We ran r²SCAN on orthorhombic Ag₅PS₄Br₂ (Amm2, orthorhombic) and found that its formation enthalpy is -0.33 eV/atom.

We ran r2SCAN+U+rVV10 on trigonal NaAgMnBr₆ (P312, trigonal) and found that its formation enthalpy is -0.84 eV/atom.

We ran r2SCAN+rVV10 on monoclinic Cs₂TlSbBr₆ (P2₁/c, monoclinic) and found that its formation enthalpy is -1.32 eV/atom.

When orthorhombic Ca₃Pt₂Ga₉ (Immm, orthorhombic) is calculated with r²SCAN, the formation enthalpy is -0.64 eV/atom.

We ran r²SCAN on orthorhombic CaRu₂GeC (Cmcm, orthorhombic) and found that its formation enthalpy is -0.35 eV/atom.

When monoclinic C₁₀H₉Br₄N₃Pt (P2₁/m, monoclinic) is calculated with r2SCAN+rVV10, the formation enthalpy is -0.12 eV/atom.

We ran r2SCAN+U on triclinic Bi₂MnF₁₂ (P1, triclinic) and found that its formation enthalpy is -2.27 eV/atom.

We ran r²SCAN on V-phase Sc₂AlSi₂ and found that its formation enthalpy is -0.74 eV/atom.

When Zr2NbPd9 (P4/mmm) is calculated with r²SCAN, the formation enthalpy is -0.64 eV/atom.

When monoclinic K₃MnZr₂S₆ (C2/m, monoclinic) is calculated with r²SCAN, the formation enthalpy is -1.63 eV/atom.

When Li4Y3PaTe8 (R-3m) is calculated with r2SCAN+rVV10, the formation enthalpy is -1.39 eV/atom.

We ran r²SCAN on Sr6N3Br2F (P-3m1) and found that its formation enthalpy is -1.70 eV/atom.

We ran r²SCAN on tetragonal CaY₂Zn₃ (P4/mmm, tetragonal) and found that its formation enthalpy is -0.34 eV/atom.

When monoclinic C₁₂H₁₆CdK₂N₁₂O₁₆ (C2/m, monoclinic) is calculated with r2SCAN+rVV10, the formation enthalpy is -0.88 eV/atom.

When monoclinic ordered Ta₀.₅Nb₀.₅RuSb (Pm, monoclinic) is calculated with r²SCAN, the formation enthalpy is -0.50 eV/atom.

We ran r²SCAN on LaHfSn3 (P63/mmc) and found that its formation enthalpy is -0.56 eV/atom.

We ran r²SCAN on rhombohedral PbPu(BO₃)₂ (R3̄, rhombohedral) and found that its formation enthalpy is -2.60 eV/atom.

When orthorhombic RbF₃ (P2₁2₁2₁, orthorhombic) is calculated with r²SCAN, the formation enthalpy is -1.56 eV/atom.

When triclinic C₁₀H₂₂MgN₄O₁₆P₄ (P1̄, triclinic) is calculated with r2SCAN+rVV10, the formation enthalpy is -0.96 eV/atom.

We ran r²SCAN on monoclinic ordered Hf₂Se₂.₅S₀.₅ (C2/m, monoclinic) and found that its formation enthalpy is -1.46 eV/atom.

We ran r²SCAN on hexagonal La₃Ni₂Ga₃ (P6̄2m, hexagonal) and found that its formation enthalpy is -0.45 eV/atom.

When orthorhombic FeIrZn (Cmcm, orthorhombic) is calculated with r²SCAN, the formation enthalpy is -0.18 eV/atom.

We ran r²SCAN on orthorhombic BaPtIn₄ (Cmcm, orthorhombic) and found that its formation enthalpy is -0.62 eV/atom.

We ran r2SCAN+rVV10 on orthorhombic La₃Sb₂P (Fddd, orthorhombic) and found that its formation enthalpy is -1.59 eV/atom.

We ran r2SCAN+rVV10 on K3ScCl6 (R-3) and found that its formation enthalpy is -2.40 eV/atom.

When orthorhombic SrZnAl (Cmce, orthorhombic) is calculated with r²SCAN, the formation enthalpy is -0.24 eV/atom.

When orthorhombic Ag₈Ga₂Sn (Imm2, orthorhombic) is calculated with r²SCAN, the formation enthalpy is 0.04 eV/atom.

We ran r²SCAN on tetragonal LaCuAl₃ (I4mm, tetragonal) and found that its formation enthalpy is -0.51 eV/atom.

As measured, H2SeO3 (P212121) has a formation enthalpy of -126.5 kcal/mol (298 K). We ran r2SCAN+rVV10 on H2SeO3 (P212121) and found that its formation enthalpy is -0.92 eV/atom.

When monoclinic Tb(SO₄)(OH) (P2₁/c, monoclinic) is calculated with r²SCAN, the formation enthalpy is -2.30 eV/atom.

When tetragonal RuRh₂Pt (P4/mmm, tetragonal) is calculated with r²SCAN, the formation enthalpy is -0.04 eV/atom.

When orthorhombic ordered LaGe₁.₅Si₀.₅ (Pmm2, orthorhombic) is calculated with r²SCAN, the formation enthalpy is -0.69 eV/atom.